Simulation summary

PET-OMAD-S+D3(BJ) (machine-learned potential) predicts that Al2Ga2TeSeS2 (space group Cm, monoclinic) has a B_0 of 32 GPa.

HSE12s predicts that CaMg2ZnN (space group P4/mmm, tetragonal) has a B_0 of 64 GPa.

HSE06 hybrid DFT gives Si2S3O (space group C2, monoclinic) a B_0 of 31 GPa.

MACE-MPA-0 (machine-learned potential) gives Sc3AlSe4Te2 (space group C2, monoclinic) a B_0 of 36 GPa.

PET-OMat-S (machine-learned potential) gives Mo5B2As (space group I4/mcm) a B_0 of 245 GPa.

GGA-PBEsol gives ThCuAsO (space group P4/nmm, tetragonal) a B_0 of 140 GPa.

GGA-PBEsol gives BaAu2InSn (space group I-4m2, tetragonal) a B_0 of 67 GPa.

MACE-MPA-0 (machine-learned potential) gives Sr2CdBi2 (space group Cmc21) a B_0 of 24 GPa.

PET-MAD-S 1.6+D3(BJ) (machine-learned potential) predicts that HfPtS4 (space group C2/m, monoclinic) has a B_0 of 36 GPa.

rVV10 predicts that Mo3S5Te (space group Cm, monoclinic) has a B_0 of 51 GPa.

BEEF-vdW predicts that PtS (space group Fm-3m, cubic) has a B_0 of 135 GPa.

MACE-MPA-0 (machine-learned potential) predicts that TaMnNi6 (space group P4/mmm, tetragonal) has a B_0 of 217 GPa.

PET-OMat-S (machine-learned potential) predicts that NbCrMo4 (space group P2/m, monoclinic) has a B_0 of 230 GPa.

GGA-PBEsol gives Ca4Ir2Rh2AlGa (space group C2, monoclinic) a B_0 of 93 GPa.

r2SCAN meta-GGA predicts that chalcopyrite AgAlSe2 (space group I-42d) has a B_0 of 60 GPa.

CHGNet 0.3.0 (machine-learned potential) predicts that Ba2ZrSnO6 (space group Fm-3m, cubic) has a B_0 of 127 GPa.

PET-MAD-S 1.6+D3(BJ) (machine-learned potential) predicts that ordered ZnSe0.5Te0.5 (space group I-42d, tetragonal) has a B_0 of 55 GPa.

GGA-PBEsol predicts that VB (space group Pnma, orthorhombic) has a B_0 of 289 GPa.

MACE-MPA-0 (machine-learned potential) predicts that Mn2Cr6Co (space group Immm, orthorhombic) has a B_0 of 135 GPa.

GFN1-xTB (tight binding) predicts that InAlGaP2As (space group C2, monoclinic) has a B_0 of 68 GPa.

PET-OMAD-S (machine-learned potential) predicts that Ir2Rh3 (space group P21/m) has a B_0 of 318 GPa.

SevenNet-l3i5+D3(BJ) (machine-learned potential) predicts that lithium niobate-type ZnGeO3 has a B_0 of 202 GPa.

GGA-PBEsol gives Pd3Ni2 (space group C2/c, monoclinic) a B_0 of 208 GPa.

Stillinger-Weber (force field) predicts that Hg2ZnS3 (space group Cmc2_1, orthorhombic) has a B_0 of 70 GPa.

GGA-PBEsol predicts that Co2Cu2Al (space group R-3m, rhombohedral) has a B_0 of 188 GPa.

GGA-PBEsol gives Ag3Zn2F8 (space group C2/m, monoclinic) a B_0 of 28 GPa.

PET-OMAD-S (machine-learned potential) gives Mg3HfAu4 (space group P4/mmm, tetragonal) a B_0 of 93 GPa.

PET-MAD-S 1.6+D3(BJ) (machine-learned potential) predicts that Zr2N2AtI (space group C2/c, monoclinic) has a B_0 of 38 GPa.

r2SCAN meta-GGA gives Fe6Co3Pt2Ni (space group P4mm, tetragonal) (remark: doubtful: it relaxed to a cell whose proportions differ from the given one's by over 8%) a B_0 of 200 GPa.

SevenNet-0 (machine-learned potential) gives La3Ni7Cu2 (space group C2/m, monoclinic) a B_0 of 111 GPa.

GGA-PBEsol predicts that La6P5S (space group C2/m, monoclinic) has a B_0 of 81 GPa.

GGA-PBEsol predicts that La6Ag3Au (space group Amm2, orthorhombic) has a B_0 of 45 GPa.